tetragonal V2BiInO8 in I-4, No. 82, periodic 1/1 multilayer; sX-LDA; calculated band-gap energy 2.59 eV
ScInAl2Sb4 in P3m1, 2 + 2 superlattice; PBEsol; E_f -0.11 eV/atom